Relaxed structures from a DFT study of NbI5 adsorbed on Si-terminated NbSi2(10-12) precovered with 9.8 H per nm²

They can include metastable forms and reference structures, such as a clean host or a free molecule. Learned potentials proposed many of the starting structures, and made any amorphous part.

A slab (H15I5Nb28Si60), relaxed in rev-vdW-DF2 with the first 45 atoms held:
108
Lattice="14.3393 0 0 -4.658 10.7008 0 0 0 27.5" pbc="T T F"
Si 10.837 1.617 6
Si 6.56 2.243 6.037
Si -0.275 5.184 6
Si 9.787 5.81 6.037
Si 2.952 8.751 6
Si -1.325 9.377 6.037
Si 13.782 0.504 6.487
Si 2.67 4.071 6.487
Si 5.897 7.638 6.487
Nb 8.364 0.541 6.881
Si 4.105 1.081 6.863
Nb 11.592 4.108 6.881
Si 7.332 4.648 6.863
Nb 0.479 7.674 6.881
Si 10.559 8.215 6.863
Nb 0.284 2.986 7.313
Nb 3.511 6.553 7.313
Nb 6.738 10.12 7.313
Nb 1.702 0.082 7.744
Nb 4.929 3.648 7.744
Nb 8.156 7.215 7.744
Si 9.119 3.031 7.763
Si -1.993 6.598 7.763
Si 1.234 10.165 7.763
Si 12.238 1.901 8.138
Si 1.126 5.468 8.138
Si 4.353 9.035 8.138
Si 6.803 2.023 8.588
Si 2.526 2.649 8.626
Si 10.03 5.59 8.588
Si 5.753 6.216 8.626
Si -1.082 9.157 8.588
Si 8.981 9.783 8.626
Si 9.748 0.911 9.076
Si -1.364 4.478 9.076
Si 1.863 8.045 9.076
Nb 4.331 0.947 9.47
Si 0.071 1.487 9.451
Nb 7.558 4.514 9.47
Si 3.298 5.054 9.451
Nb 10.785 8.081 9.47
Si 6.525 8.621 9.451
Nb 10.589 3.393 9.901
Nb -0.523 6.96 9.901
Nb 2.704 10.526 9.901
Nb 12.016 0.508 10.315
Nb 0.902 4.044 10.31
Si 8.291 6.998 10.308
Si -2.778 10.593 10.32
Si 5.081 3.455 10.378
Nb 4.125 7.648 10.402
Si 8.208 2.262 10.736
Si 11.451 5.845 10.695
Si 0.266 9.414 10.711
Si 12.84 3.055 11.149
Si 4.994 10.221 11.101
Si 2.79 2.419 11.168
Si 5.963 6.008 11.168
Si 1.72 6.653 11.246
Si 9.22 9.566 11.157
Si 8.981 4.856 11.635
Si 5.752 1.335 11.694
Si -2.214 8.462 11.675
Nb 0.324 1.393 11.983
Nb 3.444 4.903 12.048
Si 2.431 9.033 12.025
Si 10.466 1.849 12.121
Si -0.666 5.414 12.053
Nb 6.842 8.515 12.084
Nb 3.279 0.184 12.523
Nb 9.793 7.306 12.501
Nb 6.521 3.818 12.618
Si 12.376 0.497 12.907
Nb 8.114 0.739 12.933
Si 1.019 3.823 12.931
Nb 11.223 4.393 12.879
Nb 0.031 8.006 12.909
H 5.058 4.945 13.146
Si 7.486 6.171 13.201
Si 4.45 8.599 13.154
Si -3.834 9.83 13.249
H 1.711 1.041 13.336
Si 3.976 2.683 13.318
H 8.426 8.469 13.254
Si 8.908 3.166 13.476
Si -2.206 6.73 13.537
Si 1.041 10.422 13.509
H 3.258 6.004 13.691
H 6.562 7.403 13.729
Si 13.111 2.801 13.801
Si 1.639 5.965 13.87
Si 5.779 10.447 13.978
H 8.821 6.463 14.076
H 10.804 7.58 14.146
H 1.344 7.574 14.232
H 9.954 3.95 14.425
H 12.009 5.31 14.404
H 4.047 7.931 14.446
H -4.296 9.964 14.67
H -0.882 2.474 15.235
I -1.232 9.528 15.2
Nb 4.987 1.411 15.297
H 1.623 5.597 15.325
H 6.037 10.171 15.436
I 6.229 3.928 15.618
I 7.718 0.504 15.811
I 2.381 2.541 15.907
I 4.869 0.99 18.066

A slab (H15I5Nb28Si60), relaxed in rev-vdW-DF2 with the first 45 atoms held:
108
Lattice="14.3393 0 0 -4.658 10.7008 0 0 0 27.5" pbc="T T F"
Si 10.837 1.617 6
Si 6.56 2.243 6.037
Si -0.275 5.184 6
Si 9.787 5.81 6.037
Si 2.952 8.751 6
Si -1.325 9.377 6.037
Si 13.782 0.504 6.487
Si 2.67 4.071 6.487
Si 5.897 7.638 6.487
Nb 8.364 0.541 6.881
Si 4.105 1.081 6.863
Nb 11.592 4.108 6.881
Si 7.332 4.648 6.863
Nb 0.479 7.674 6.881
Si 10.559 8.215 6.863
Nb 0.284 2.986 7.313
Nb 3.511 6.553 7.313
Nb 6.738 10.12 7.313
Nb 1.702 0.082 7.744
Nb 4.929 3.648 7.744
Nb 8.156 7.215 7.744
Si 9.119 3.031 7.763
Si -1.993 6.598 7.763
Si 1.234 10.165 7.763
Si 12.238 1.901 8.138
Si 1.126 5.468 8.138
Si 4.353 9.035 8.138
Si 6.803 2.023 8.588
Si 2.526 2.649 8.626
Si 10.03 5.59 8.588
Si 5.753 6.216 8.626
Si -1.082 9.157 8.588
Si 8.981 9.783 8.626
Si 9.748 0.911 9.076
Si -1.364 4.478 9.076
Si 1.863 8.045 9.076
Nb 4.331 0.947 9.47
Si 0.071 1.487 9.451
Nb 7.558 4.514 9.47
Si 3.298 5.054 9.451
Nb 10.785 8.081 9.47
Si 6.525 8.621 9.451
Nb 10.589 3.393 9.901
Nb -0.523 6.96 9.901
Nb 2.704 10.526 9.901
Nb 12.015 0.505 10.313
Nb 0.903 4.041 10.311
Si 8.284 6.998 10.305
Si -2.779 10.585 10.318
Si 5.079 3.454 10.378
Nb 4.127 7.649 10.402
Si 8.208 2.26 10.738
Si 11.448 5.854 10.703
Si 0.262 9.416 10.712
Si 4.992 10.22 11.101
Si 2.791 2.413 11.163
Si 12.841 3.056 11.161
Si 5.961 6.005 11.168
Si 1.722 6.657 11.242
Si 9.225 9.564 11.153
Si 8.955 4.855 11.638
Si 5.748 1.331 11.697
Si -2.219 8.431 11.694
Nb 0.326 1.385 11.973
Nb 3.436 4.9 12.049
Si 2.426 9.035 12.024
Si 10.468 1.85 12.139
Si -0.656 5.421 12.062
Nb 6.839 8.514 12.078
Nb 3.271 0.173 12.521
Nb 9.781 7.299 12.493
Nb 6.516 3.816 12.619
Si 12.365 0.458 12.888
Nb 8.107 0.736 12.933
Si 1.032 3.821 12.927
Nb 11.208 4.381 12.855
Nb 0.039 8.014 12.905
H 5.056 4.945 13.141
Si 7.481 6.169 13.217
Si 4.444 8.593 13.153
H 1.703 1.04 13.331
Si 3.977 2.675 13.312
H 8.409 8.458 13.25
Si -3.838 9.819 13.254
Si 8.901 3.171 13.478
Si -2.233 6.696 13.537
Si 1.031 10.425 13.514
H 3.248 5.997 13.693
H 6.55 7.397 13.727
Si 13.144 2.724 13.783
Si 1.623 5.968 13.862
Si 5.763 10.445 13.977
H 8.797 6.48 14.1
H 10.764 7.707 14.081
H 1.354 7.588 14.222
H 12.366 4.14 14.311
H 9.925 4.01 14.419
H 4.038 7.923 14.443
H -4.322 9.983 14.666
H -0.917 2.372 15.219
I -1.255 9.508 15.192
Nb 4.958 1.408 15.306
H 1.598 5.598 15.318
H 6.036 10.178 15.434
I 6.207 3.921 15.617
I 7.695 0.492 15.811
I 2.343 2.529 15.907
I 4.839 0.988 18.07

A slab (H15I5Nb28Si60), relaxed in rev-vdW-DF2 with the first 45 atoms held:
108
Lattice="14.3393 0 0 -4.658 10.7008 0 0 0 27.5" pbc="T T F"
Si 10.837 1.617 6
Si 6.56 2.243 6.037
Si -0.275 5.184 6
Si 9.787 5.81 6.037
Si 2.952 8.751 6
Si -1.325 9.377 6.037
Si 13.782 0.504 6.487
Si 2.67 4.071 6.487
Si 5.897 7.638 6.487
Nb 8.364 0.541 6.881
Si 4.105 1.081 6.863
Nb 11.592 4.108 6.881
Si 7.332 4.648 6.863
Nb 0.479 7.674 6.881
Si 10.559 8.215 6.863
Nb 0.284 2.986 7.313
Nb 3.511 6.553 7.313
Nb 6.738 10.12 7.313
Nb 1.702 0.082 7.744
Nb 4.929 3.648 7.744
Nb 8.156 7.215 7.744
Si 9.119 3.031 7.763
Si -1.993 6.598 7.763
Si 1.234 10.165 7.763
Si 12.238 1.901 8.138
Si 1.126 5.468 8.138
Si 4.353 9.035 8.138
Si 6.803 2.023 8.588
Si 2.526 2.649 8.626
Si 10.03 5.59 8.588
Si 5.753 6.216 8.626
Si -1.082 9.157 8.588
Si 8.981 9.783 8.626
Si 9.748 0.911 9.076
Si -1.364 4.478 9.076
Si 1.863 8.045 9.076
Nb 4.331 0.947 9.47
Si 0.071 1.487 9.451
Nb 7.558 4.514 9.47
Si 3.298 5.054 9.451
Nb 10.785 8.081 9.47
Si 6.525 8.621 9.451
Nb 10.589 3.393 9.901
Nb -0.523 6.96 9.901
Nb 2.704 10.526 9.901
Nb 0.887 4.045 10.301
Si 8.302 7.011 10.294
Nb 4.11 7.6 10.341
Si -2.79 10.564 10.347
Nb 12.012 0.496 10.377
Si 5.101 3.454 10.385
Si 8.208 2.278 10.711
Si 11.47 5.838 10.696
Si 0.311 9.407 10.72
Si 6.026 6.024 11.147
Si 9.315 9.558 11.105
Si 4.97 10.135 11.053
Si 2.76 2.412 11.164
Si 12.836 3.023 11.188
Si 1.705 6.647 11.239
Si 9.027 4.866 11.623
Si -2.18 8.487 11.619
Si 5.683 1.342 11.701
Nb 0.295 1.328 12.009
Si -0.666 5.399 12.042
Si 10.368 1.91 12.07
Nb 3.479 4.964 12.09
Nb 6.811 8.521 12.119
Si 2.565 9.068 12.139
Nb 3.352 0.208 12.475
Nb 9.837 7.275 12.457
Nb 6.518 3.873 12.62
Nb 7.981 0.907 12.922
Si 1.098 3.826 12.863
Nb 11.261 4.385 12.946
Nb 0.045 7.998 12.908
Si 4.434 7.653 12.964
Si 12.312 0.366 13.089
H 5.08 5.083 13.173
Si 7.563 6.229 13.189
H 1.635 0.732 13.278
Si 3.992 2.679 13.292
Si 5.218 10.031 13.414
Si 8.878 3.256 13.506
Si -2.179 6.766 13.528
Si 1.064 10.385 13.537
Si 9.375 9.545 13.569
Si -0.925 2.801 13.809
H 3.134 5.79 13.825
H 6.74 7.473 13.838
Si 1.516 5.928 13.9
H 8.927 6.549 14.047
H 10.813 7.665 14.051
H 11.852 3.132 14.202
H 1.305 7.559 14.276
H 9.902 4.057 14.445
H 4.113 7.515 14.423
H 11.871 0.857 14.461
H 11.968 5.423 14.459
H 9.741 9.831 15.005
I -1.339 9.585 15.132
Nb 5.084 1.439 15.277
H -0.629 2.625 15.274
H 1.464 5.546 15.352
I 6.22 4.011 15.621
I 7.845 0.668 15.841
I 2.474 2.594 15.846
I 4.89 0.965 18.022

A slab (H15I5Nb28Si60, net moment 0.3 μB), relaxed in rev-vdW-DF2 with the first 45 atoms held:
108
Lattice="14.3393 0 0 -4.658 10.7008 0 0 0 27.5" pbc="T T F"
Si 10.837 1.617 6
Si 6.56 2.243 6.037
Si -0.275 5.184 6
Si 9.787 5.81 6.037
Si 2.952 8.751 6
Si -1.325 9.377 6.037
Si 13.782 0.504 6.487
Si 2.67 4.071 6.487
Si 5.897 7.638 6.487
Nb 8.364 0.541 6.881
Si 4.105 1.081 6.863
Nb 11.592 4.108 6.881
Si 7.332 4.648 6.863
Nb 0.479 7.674 6.881
Si 10.559 8.215 6.863
Nb 0.284 2.986 7.313
Nb 3.511 6.553 7.313
Nb 6.738 10.12 7.313
Nb 1.702 0.082 7.744
Nb 4.929 3.648 7.744
Nb 8.156 7.215 7.744
Si 9.119 3.031 7.763
Si -1.993 6.598 7.763
Si 1.234 10.165 7.763
Si 12.238 1.901 8.138
Si 1.126 5.468 8.138
Si 4.353 9.035 8.138
Si 6.803 2.023 8.588
Si 2.526 2.649 8.626
Si 10.03 5.59 8.588
Si 5.753 6.216 8.626
Si -1.082 9.157 8.588
Si 8.981 9.783 8.626
Si 9.748 0.911 9.076
Si -1.364 4.478 9.076
Si 1.863 8.045 9.076
Nb 4.331 0.947 9.47
Si 0.071 1.487 9.451
Nb 7.558 4.514 9.47
Si 3.298 5.054 9.451
Nb 10.785 8.081 9.47
Si 6.525 8.621 9.451
Nb 10.589 3.393 9.901
Nb -0.523 6.96 9.901
Nb 2.704 10.526 9.901
Nb 11.998 0.494 10.307
Si 5.083 3.437 10.329
Nb 0.893 4.057 10.299
Si 8.304 7.012 10.326
Nb 4.114 7.625 10.282
Si -2.815 10.566 10.331
Si 8.22 2.289 10.69
Si 11.457 5.86 10.703
Si 0.329 9.427 10.702
Si 2.715 2.41 11.214
Si 12.84 3.054 11.192
Si 5.928 6.005 11.23
Si 1.725 6.622 11.184
Si 9.16 9.554 11.206
Si 4.963 10.192 11.183
Si 8.969 4.88 11.642
Si 5.677 1.35 11.728
Si -2.184 8.464 11.684
Nb 0.275 1.352 12.009
Nb 3.5 4.938 12.028
Si 10.47 1.848 12.124
Si -0.633 5.41 12.136
Nb 6.714 8.474 12.081
Si 2.568 8.998 12.119
Nb 6.599 3.813 12.446
Nb 3.321 0.208 12.516
Nb 9.828 7.354 12.474
Si 12.216 0.188 12.93
Nb 7.962 0.839 12.853
Si 1.134 3.733 12.905
Nb 11.22 4.389 12.854
Si 4.265 7.332 12.892
Nb 0.103 7.959 12.851
Si 7.522 6.276 13.148
Si 4.176 2.748 13.161
Si -3.681 9.901 13.189
Si 8.916 3.17 13.481
Si -2.187 6.719 13.498
Si 1.009 10.294 13.505
Si 1.696 5.956 13.742
Si 4.901 9.534 13.73
Si 12.838 2.359 13.773
H 6.846 7.628 13.834
H 8.939 6.5 13.998
H 10.062 8.681 14.049
H -2.186 9.993 14.017
H 3.557 1.559 14.063
H 6.87 5.147 14.081
H 9.14 0.425 14.241
H 1.284 7.541 14.238
H 12.367 3.921 14.257
H 6.699 0.411 14.443
H 9.944 3.965 14.439
H -1.164 7.521 14.45
H 13.121 2.112 15.23
H 1.936 5.674 15.202
H 5.126 9.243 15.184
I 4.959 6.301 16.422
I 8.259 9.731 16.55
I 8.698 5.962 16.958
Nb 6.788 7.802 17.714
I 4.852 9.637 18.273
I 7.223 7.304 20.273

A slab (H15Nb27Si60), relaxed in rev-vdW-DF2 with the first 45 atoms held:
102
Lattice="14.3393 0 0 -4.658 10.7008 0 0 0 27.5" pbc="T T F"
Si 10.837 1.617 6
Si 6.56 2.243 6.037
Si -0.275 5.184 6
Si 9.787 5.81 6.037
Si 2.952 8.751 6
Si -1.325 9.377 6.037
Si 13.782 0.504 6.487
Si 2.67 4.071 6.487
Si 5.897 7.638 6.487
Nb 8.364 0.541 6.881
Si 4.105 1.081 6.863
Nb 11.592 4.108 6.881
Si 7.332 4.648 6.863
Nb 0.479 7.674 6.881
Si 10.559 8.215 6.863
Nb 0.284 2.986 7.313
Nb 3.511 6.553 7.313
Nb 6.738 10.12 7.313
Nb 1.702 0.082 7.744
Nb 4.929 3.648 7.744
Nb 8.156 7.215 7.744
Si 9.119 3.031 7.763
Si -1.993 6.598 7.763
Si 1.234 10.165 7.763
Si 12.238 1.901 8.138
Si 1.126 5.468 8.138
Si 4.353 9.035 8.138
Si 6.803 2.023 8.588
Si 2.526 2.649 8.626
Si 10.03 5.59 8.588
Si 5.753 6.216 8.626
Si -1.082 9.157 8.588
Si 8.981 9.783 8.626
Si 9.748 0.911 9.076
Si -1.364 4.478 9.076
Si 1.863 8.045 9.076
Nb 4.331 0.947 9.47
Si 0.071 1.487 9.451
Nb 7.558 4.514 9.47
Si 3.298 5.054 9.451
Nb 10.785 8.081 9.47
Si 6.525 8.621 9.451
Nb 10.589 3.393 9.901
Nb -0.523 6.96 9.901
Nb 2.704 10.526 9.901
Nb 12.024 0.504 10.333
Si 5.068 3.441 10.343
Nb 0.89 4.05 10.29
Si 8.289 6.993 10.32
Si -2.789 10.583 10.312
Nb 4.116 7.649 10.394
Si 8.214 2.257 10.717
Si 11.444 5.848 10.708
Si 0.274 9.428 10.689
Si 4.994 10.221 11.116
Si 2.775 2.445 11.194
Si 12.835 3.053 11.152
Si 5.985 6.038 11.152
Si 1.734 6.638 11.23
Si 9.228 9.562 11.192
Si 8.988 4.854 11.631
Si 5.729 1.326 11.745
Si -2.224 8.454 11.727
Nb 0.312 1.383 12.003
Si 2.406 9.049 12.023
Si 10.429 1.887 12.122
Nb 3.474 4.894 12.089
Si -0.697 5.436 12.082
Nb 6.828 8.51 12.103
Nb 3.331 0.208 12.408
Nb 6.536 3.822 12.473
Nb 9.778 7.305 12.503
Si 12.306 0.505 12.945
Nb 8.045 0.755 12.856
Si 1.036 3.821 12.856
Nb 11.224 4.414 12.874
Nb 0.05 7.982 12.855
H 5.162 4.984 13.147
Si 4.429 8.69 13.194
H 1.741 0.975 13.331
Si 4.155 2.55 13.26
Si 7.44 6.103 13.282
H 8.424 8.498 13.252
Si -3.702 9.837 13.254
Si 8.85 3.167 13.537
Si 1.026 10.39 13.63
H 3.231 6.014 13.725
Si -2.176 6.818 13.678
H 6.536 7.383 13.726
Si -1.218 2.819 13.799
Si 1.608 5.971 13.847
H 8.825 6.457 14.056
Si 5.668 10.558 14.085
H 1.305 7.58 14.242
H 10.747 7.578 14.167
H 9.948 3.979 14.412
H 11.971 5.335 14.417
H 3.993 7.975 14.45
H -3.899 9.879 14.74
H -0.861 2.526 15.239
H 1.527 5.566 15.291
H 6.015 10.27 15.526
